Calculated properties

compound	space group	case	theory	V/N [A^3/atom]
BiPtTe	Pmn2<sub>1</sub>, orthorhombic	-	DFT-r2SCAN	26
H2InI2Br3	P1	-	r²SCAN+D3(BJ)	32
InZnTiHf	P4mm, tetragonal	+1.2% biaxial strain in the (001) plane	DFT (LDA)	17
Y<sub>2</sub>AsO<sub>2</sub>	I4/mmm, tetragonal	-	HSE12s	18
SnAlTiPbO<sub>6</sub>	Pm, monoclinic	-	BLYP	14
Pb2CdSn3S6	C2/m	-	SevenNet-l3i5 (machine-learned potential)	25
HfZrMoRh	P4mm	at 3 GPa	DFT-HSE06	17
ordered GaTe<sub>0.5</sub>S<sub>0.5</sub>	P6<sub>3</sub>mc, hexagonal	at 3 GPa	HSE06+D3	24